Simulation summary

zinc-blende gallium(III) arsenide in F$\bar{4}$3m, O–As defect pair ($\mathrm{O_{As}}$–$\mathrm{As_{Ga}}$), charge 0, spin 1/2, about C3v symmetry, nucleus: As with 3 As at 2.49 Å, part of the defect and with the most spin | PBEsol on HSE06 geometries (remark: this charge is never the stable one; the cell is far too small for this state) | ⁷⁵As nuclear quadrupole coupling constant: -113 MHz | local spin population from Voronoi analysis: 0.061 electrons
4H-silicon carbide, Mg–As defect pair ($\mathrm{Mg_{Si}}$–$\mathrm{As_{Si}}$), 4H polytype, charge 0, spin 1/2, on the quasi-cubic site of Si and the quasi-cubic site of Si, about C1 symmetry, nucleus: As with 4 C at 1.86 to 1.93 Å, part of the defect, 5.01 Å from the atom with the most spin | r2SCAN on HSE06 geometries | ⁷⁵As nuclear quadrupole coupling constant: -38.8 MHz | local spin population from Voronoi analysis: 0.002 electrons